First-principles data

* KHgI3 (Pna21): r2SCAN+rVV10 average on-site harmonic force constant for potassium 22 N/m, average on-site harmonic force constant for mercury 73 N/m, average on-site harmonic force constant for iodine 49 N/m
* BaNi2Sn2O7 (I4/mmm): r2SCAN+U average on-site harmonic force constant for barium 101 N/m, average on-site harmonic force constant for nickel 196 N/m, average on-site harmonic force constant for tin 425 N/m, average on-site harmonic force constant for oxygen 187 N/m
* α-PbO2 (Pbcn, no. 60): DFT (r2SCAN) average on-site harmonic force constant for lead 287 N/m, average on-site harmonic force constant for oxygen 163 N/m
* CaNbSbO6 (P-31c): DFT (r2SCAN) average on-site harmonic force constant for calcium 96 N/m, average on-site harmonic force constant for niobium 452 N/m, average on-site harmonic force constant for antimony 594 N/m, average on-site harmonic force constant for oxygen 221 N/m